compound	space group	functional	result
Zr2Co3Cu	P6_3/mmc, hexagonal	r²SCAN	site-resolved magnetic moment (Zr) -0.33 μ_B; site-resolved magnetic moment (Co) 1.62 μ_B
Zr2Co6C	Fm-3m, cubic	r²SCAN	site-resolved magnetic moment (Zr) -0.17 μ_B; site-resolved magnetic moment (Co) 0.50 μ_B; site-resolved magnetic moment (C) -0.03 μ_B
Ti3FeRh4	C2/m	r²SCAN	site-resolved magnetic moment (Fe) 3.09 μ_B
KCuPuCl6	P-1, triclinic	r2SCAN+U+rVV10	site-resolved magnetic moment (Cu) -0.25 μ_B; site-resolved magnetic moment (Pu) 4.16 μ_B